DFT results

With rev-vdW-DF2, we obtain for Ru(cyclo[CCHCHCHCH]) adsorbed on Ru/Si-terminated CsCl-type RuSi(110) a shortest bond from adsorbate Ru to surface Si of 2.41 Å, a shortest bond from adsorbate Ru to surface Ru of 2.51 Å, a shortest bond from adsorbate C to surface Ru of 2.08 Å, a longest Ru-C bond length within the adsorbate of 2.26 Å and a longest C-C bond length within the adsorbate of 1.46 Å.

Calculations on RuO adsorbed on Ru(0001) precovered with 15.7 Si per nm² (1.02 nm² cell) with rev-vdW-DF2 (remark: the layer is metastable) yield a shortest bond from adsorbate Ru to surface Si of 2.23 Å, a shortest bond from adsorbate O to surface Si of 1.61 Å and a Ru-O bond length within the adsorbate of 2.23 Å.